DFT results

compound, symmetry, case, method, computed Eg (direct) [eV]
InGa2Se3, C2/m, -, HSE06+D3(BJ), 1.873
ordered Ga0.5Al0.5P0.5As0.5, Pmm2, at 6 gigapascals, PBEsol, 1.291